DFT results

magnesium cadmium mercury telluride Mg3Cd2HgTe6 (Cm), under uniaxial strain of -3% in the [100] direction
functional: PET-MAD-S 1.6 (machine-learned potential)
volume per atom: 34.2 Å^3/atom

Sn3SSe5 (Cm)
functional: rev-vdW-DF2
volume per atom: 25.8 Å^3/atom